Computed values

According to r2SCAN+rVV10, hydroxylated monoclinic ZrO2(-111), with 4.5 bridging OH per nm² (1.33 nm² surface cell) has a highest occupied level of the slab's upper half (relative to vacuum) of -6.50 eV and a lowest unoccupied level of the slab's upper half (relative to vacuum) of -2.13 eV.